Computed values

We ran r²SCAN on cubic La3ZnCl3 [Pm-3m, #221] (remark: only rough, in a semimetal) and found that its intermediate-to-maximum principal plasma frequency ratio is 1.